Computed values

* NbMnO₄ (P1̄, no. 2): r2SCAN meta-GGA formation energy -2.56 eV/atom
* ScCaNaO₃ (C2, no. 5): r2SCAN meta-GGA calculated density 3.56 g/cm3, formation energy with respect to competing phases 30 meV/atom, atomization energy per atom 5.74 eV/atom
* TaTe4I (P-1): r²SCAN+rVV10 net magnetic moment μ 0.00 Bohr magnetons per atom
* Bi₂MnLi₃ (I4̄2d, no. 122): a learned potential, which relaxed it where DFT didn't MLIP equilibrium volume V0 23.83 Å³ per atom, formation energy (MLIP relaxation, no DFT) -0.362 eV/atom, energy above hull (E_hull) from relaxation with only a machine learning interatomic potential 71 meV/atom
* EuHfO₆P (Fmm2, no. 42): r2SCAN meta-GGA atomic volume 12.0 Å³ per atom
* GdCs₅O₄ (R3, no. 146): DFT (PBE) highest magnetic moment on any atom 6.74 μ_B, saturation magnetisation μ_0M_s 0.25 T, FM stabilisation energy against the most favourable competing order 0.0 meV per magnetic atom
* BOF (P2₁, no. 4): r²SCAN+rVV10 atomic volume 11.1 Å³ per atom
* InTl₄Te₃ (P1, no. 1): DFT (PBEsol) net magnetic moment μ 0.00 Bohr magnetons per atom
* K3HgCd2Sb3 (P-62m): HSEsol computed minimum direct band gap 0.45 eV, calculated density 4.87 g/cm3, formation energy with respect to competing phases 37 meV/atom
* TiCoNaO₄ (P2₁/m, no. 11): r²SCAN+U computed energy band gap 2.54 eV
* Hg3AsSeBr (P3): r²SCAN+rVV10 net magnetic moment μ 0.00 Bohr magnetons per atom
* ZrOSe (P3m1): r²SCAN+D4 formation energy -2.46 eV/atom